[HSE06] orthorhombic Cs2TaBr2Cl2I2 (space group Fmmm): energy of mixing from Cs2TaCl4I2 and Cs2TaBr4I2 in the I4/mmm structure = -15.77 meV/atom
[HSE06] Cs2TaBr3ClI2 (space group Fmm2): energy of mixing from Cs2TaCl4I2 and Cs2TaBr4I2 in the I4/mmm structure = -10.62 meV/atom